First-principles data

According to r2SCAN, InSr$_3$O (space group Pm-3m, No. 221) (nonmagnetic calculation) has a shear modulus G of 18 GPa and a modulus of elasticity of 47 GPa.
At the r2SCAN level, Ru$_2$ScSi$_2$ (space group Pbcm, No. 57) shows a shear modulus G of 103.9 GPa and a modulus of elasticity of 265 GPa.
According to r2SCAN, C15 Os$_2$Th has a shear modulus G of 29 GPa and a modulus of elasticity of 83 GPa.
At the r2SCAN+rVV10 level, Cd$_2$MgS$_3$ (space group Cmc2$_1$, No. 36) shows a shear modulus G of 17 GPa and a modulus of elasticity of 47 GPa.
According to PBE, SiBCP (space group R3m, No. 160) has a shear modulus G of 161 GPa and a modulus of elasticity of 371 GPa.
According to PBE, C15 Zn$_2$Hf has a shear modulus G of 59.5 GPa and a modulus of elasticity of 151 GPa.
At the r2SCAN+rVV10 level, Si$_2$CNF (space group Pca2$_1$, No. 29) shows a shear modulus G of 55 GPa and a modulus of elasticity of 132 GPa.
At the r2SCAN level, WLi$_4$O$_5$ (space group P-1, No. 2) shows a shear modulus G of 61.4 GPa and a modulus of elasticity of 151 GPa.